With DFT (PBEsol), we obtain for Mg$_3$Li$_5$ [Cmmm, no. 65] a mean Li–neighbor distance (12 nearest neighbors) of 3.105 angstrom. Calculations on LiMg [Cmme] (2 + 2 superlattice) with DFT (PBEsol) yield a mean Li–neighbor distance (12 nearest neighbors) of 3.069 angstrom.